## AlGaTe3 in Cmc21, no. 36
rSCAN results
remark: doubtful: it includes the strain energy of another functional's geometry
formation energy: -0.4 eV per atom

## ZrNb2Si2 in P4/mbm
rVV10 results
formation energy: -0.7 eV per atom

## ordered Hf0.75Zr0.25N in Pmm2, no. 25
WC results
remark: doubtful: it includes the strain energy of another functional's geometry
formation energy: -1.9 eV per atom

## GaS5SbSn2 in R3m, no. 160
HSE06 results
remark: doubtful: it includes the strain energy of another functional's geometry
formation energy: -0.3 eV per atom

## Al5AsGaP5 in Cm, no. 8
PBEsol results
formation energy: -0.5 eV per atom

## I5PRb2 in I4mm, no. 107
PET-OMat-S (machine-learned potential) results
formation energy: -0.9 eV per atom

## AgLiNaP in F-43m, no. 216
HSE06 results
remark: doubtful: it includes the strain energy of another functional's geometry
formation energy: -0.3 eV per atom

## InVZr2 in P4/mmm, no. 123
PBEsol results
formation energy: -0.1 eV per atom

## F6LiOs in P312, no. 149
GAM results
formation energy: -2.1 eV per atom

## BaCaAg2As2 in P-3m1
PBEsol results
formation energy: -0.8 eV per atom

## Al4Rh2Ru in Cmmm, no. 65
rev-vdW-DF2 results
formation energy: -0.8 eV per atom

## CuIrMg2N2 in Pmmm, no. 47
MACE-MPA-0 (machine-learned potential) results
formation energy: -0.2 eV per atom

## BiO4P in Cmcm, no. 63
PBEsol results
formation energy: -2.0 eV per atom
lab value: BiO4P (monoclinic, P21/c): formation enthalpy = -1173 kJ/mol

## Al4RhW3 in Cmmm, no. 65
BEEF-vdW results
formation energy: -0.2 eV per atom

## YTi2Rh3 in P4/mmm
PET-OMAD-S (machine-learned potential) results
formation energy: -0.8 eV per atom

## CdHfO4Zn in Amm2, no. 38
r2SCAN results
formation energy: -2.3 eV per atom